DFT results

Within rev-vdW-DF2//r²SCAN+rVV10, the reaction Ru(tmm)(CO)3 → Ru(tmm)(CO)2* + CO* (Ru(tmm)(CO)3 = tricarbonyl(trimethylenemethane)ruthenium) at a full inhibitor layer of trimethoxy(propyl)silane (bound by Si(nPr)(OMe)3 → SiC5H13O2* + CH2O* + ½ H2; 2.0 per nm²) on bare Mo(110) (1.54 nm² cell) (remark: not checked against measurements; the inhibitors move aside, over an unknown barrier) is found to have a reaction energy (from the separated reactants to the adsorbed products) of -0.53 eV.
Within HSE06-D3(BJ)//r²SCAN+rVV10, the reaction Ru(PhEt)(Et-chd) → Ru(PhEt)* + Et-chd (Ru(PhEt)(Et-chd) = (1-ethyl-1,4-cyclohexadiene)(ethylbenzene)ruthenium) at a full inhibitor layer of (dimethylamino)trimethylsilane (bound by SiMe3(NMe2) + H* → SiC3H9* + C2H7N; 2.8 per nm²) on a-SiO2 with a surface OH coverage of 4.1 per nm² (lateral cell area: 1.45 nm²) (remark: not checked against measurements; one patch of a glass that a learned potential made; other bonds change too; the slab has a lower form) is found to have a reaction energy (from the separated reactants to the separated products) of 1.65 eV.
Within RPBE//rev-vdW-DF2, the reaction C2H4* → CH2CH* + H* on Al-terminated RuAl(100) (remark: not checked against measurements) is found to have a reaction energy (each species adsorbed separately) of 0.48 eV.
Within RPBE//rev-vdW-DF2, the reaction CH3CHCH* → CH3CCH* + H* on W(110) (remark: not checked against measurements) is found to have a reaction energy (each species adsorbed separately) of -1.35 eV.
Within RPBE//rev-vdW-DF2, conversion of surface-bound cyclo[C(CHCH)CCHCHCH] to cyclo[C(CCH)CCHCHCH] by O adatoms, with OH* as co-product, on Ir(211) (remark: not checked against measurements) is found to have a reaction energy (each species adsorbed separately) of -0.03 eV.
c-[C(C)CCC(C)CHCH]* → CCCHCHC(C)CC* on Ru(10-15) was studied in rev-vdW-DF2 (remark: not checked against measurements), where its reaction energy (each species adsorbed separately) equals -0.56 eV.
the reaction CH2CHCHC* → CHCHCHC* + H* on Rh(111) was studied in RPBE//rev-vdW-DF2 (remark: not checked against measurements), where its reaction energy (each species adsorbed separately) equals 0.15 eV.
The reaction GeH2* → Ge* + H2(g) (elimination from an adsorbed fragment; the group's H leaves with one of its own H atoms) bridging neighbouring atoms of two dimers in one row (Si and Si) on Si(001)-(2×1) with no spectator adsorbates around the reaction site (2.36 nm² slab cell) was studied in RPBE//r²SCAN+rVV10 (remark: not checked against measurements; a state with two lone dangling bonds may have a lower, spin-polarized form), where its reaction energy (to the separated products) equals 0.36 eV and its reaction energy (to the adsorbed products, before desorption) equals 1.02 eV.
Within r²SCAN+rVV10//rev-vdW-DF2, the reaction CNH* → CN* + H* on Al/Ni-terminated NiAl(110) (remark: not checked against measurements) is found to have a reaction energy (each species adsorbed separately) of -0.19 eV.
Within r²SCAN+rVV10//rev-vdW-DF2, MoF_ads + H_ads -> Mo_ads + HF_ads on t-MoSi2(112) (Si-terminated) (remark: this method puts whole depositions too far uphill) is found to have a reaction energy (each species adsorbed separately) of 2.22 eV.
the reaction SiH2OC(CH3)(CHC(CH3)(O))* → SiHOC(CH3)(CHC(CH3)(O))* + H* on Cu(111) was studied in RPBE//rev-vdW-DF2 (remark: not checked against measurements), where its reaction energy (each species adsorbed separately) equals -0.02 eV.
the surface reaction MoOCl4(ads) + SiI3(ads) → MoOCl3(ads) + SiClI3(ads) on Si-terminated Mo3Si(110) was studied in r²SCAN+rVV10//rev-vdW-DF2 (remark: this method puts whole depositions too far uphill), where its reaction energy (each species adsorbed separately) equals -0.24 eV.
Within RPBE//rev-vdW-DF2, the reaction AlCl2F* → AlCl2* + F* on Al-terminated Al3Ta(110) (remark: this method puts whole depositions too far uphill) is found to have a reaction energy (each species adsorbed separately) of 0.67 eV.
The reaction butanal → C4H7O* + H* (as an enolate) on a-Al2O3 with a surface OH coverage of 7.2 per nm² (lateral cell area: 1.11 nm²) was studied in rev-vdW-DF2//r²SCAN+rVV10 (remark: not checked against measurements; one patch of a glass that a learned potential made; the slab has a lower form), where its reaction energy (from the separated reactants to the adsorbed products, with the surface annealed) equals -0.21 eV.
the reaction Si3H8* → SiH3SiHSiH3* + H* on Si-terminated C54-TiSi2(111) precovered with 8.8 Si per nm² (1.36 nm² cell) was studied in RPBE//rev-vdW-DF2 (remark: not checked against measurements), where its reaction energy (each species adsorbed separately) equals -0.64 eV.
The reaction Cl* + H* → HCl(g) (recombinative desorption) at an adatom and the nearest rest atom (Ge-Cl and Ge-H) on otherwise clean germanium(111)-2×2 with adatoms (1.66 nm² slab cell) was studied in HSE06-D3(BJ)//r²SCAN+rVV10 (remark: not checked against measurements), where its reaction energy (to the separated products) equals 1.50 eV, its reaction energy (to the adsorbed products, before desorption) equals 1.15 eV and its desorption energy of the gaseous product equals 0.35 eV.
Within r²SCAN+rVV10, the reaction H* + H* → H2(g) (recombinative desorption) at two neighbouring top atoms (Ga-H and Ga-H) on H-covered GaN(0001), strained by +1.5% in its plane (H on 3 of every 4 surface atoms, 1.08 nm² slab cell) (remark: not checked against measurements) is found to have a reaction energy (to the separated products) of 2.38 eV, a reaction energy (to the adsorbed products, before desorption) of 2.16 eV and a desorption energy of the gaseous product of 0.21 eV.
Within RPBE//r²SCAN+rVV10, the ligand transfer F* + SiCl3(CH3) → Cl* + SiFCl2(CH3), which hands Cl to a top Hf atom (originally bonded to 5 F and 3 O) on fluorinated monoclinic HfO2(-111), with 18.3 F per nm² (1.31 nm² cell) (remark: not checked against measurements; the product has a lower form; the starting site has a lower form; the surface is metastable, as it has a lower form) is found to have a reaction energy (from the separated reactants to the separated products) of 1.17 eV and a desorption energy of the gaseous product of -0.09 eV.
Within rev-vdW-DF2//r²SCAN+rVV10, the reaction Al (adatom) + Si (top layer) → Al (top layer) + Si (adatom) (an adatom's exchange into the top layer) on clean Si0.5Ge0.5(001)-2×1, strained to the lattice of Si (−2.0%) (2.36 nm² cell) (remark: not checked against measurements; one random arrangement of the alloy) is found to have a reaction energy of 0.46 eV and a reaction energy (to the product, at the best site found) of 0.34 eV.
Within optB88-vdW//rev-vdW-DF2, the SiH3SiH2SiH2* → SiH2SiH2* + SiH3* reaction on silicon-terminated PtSi(011) (axes b < a < c) (remark: not checked against measurements) is found to have a reaction energy (each species adsorbed separately) of -1.29 eV.